Calculated properties

Mg2Zn3S2Te3(11-20) surface (R3m, no. 160), 6.3-Å-thick slab by HSE06 -> IP 6.11 eV